First-principles data

crystal, functional, computed band gap of ZrS2 [eV], computed band gap of PtTeS [eV]
PtTeS on ZrS2, HSE06 with r2SCAN's spin-orbit shift, 1.981, 1.230